Simulation summary

[GGA-PBEsol] hydroxylated (101) face of α-cristobalite SiO2 with 4.9 OH nm⁻² present as single silanols, band of the torsion of OH bonded to Si (one mode per cell) at the reacting site before the step O-HfBr3* + NH3 → O-HfBr2(NH2)* + HBr (earlier: HfBr4 binds at O-H and loses Br as HBr), simulation cell of 1.6 nm² (remark: not checked against measurements): IR band intensity per simulation cell (electric field along the surface normal) = 1.8 km/mol